DFT (LDA) predicts that tetragonal Zr₂CN (space group P4/mmm) (under uniaxial strain of +1.5% in the [001] direction) has a V/N of 12.2 Å3/atom. DFT (r2SCAN) gives orthorhombic Lu₂TaNbO₈ (space group Immm) (under uniaxial strain of +2.4% in the [001] direction) a V/N of 13.1 Å3/atom. DFT-PBEsol gives cubic Nb₆InSn (space group Pm-3) a V/N of 18.1 Å3/atom. DFT (r2SCAN) predicts that orthorhombic AgLiTa₂S₆ (space group Cmmm) (under an applied pressure of 4.5 GPa) has a V/N of 19.1 Å3/atom.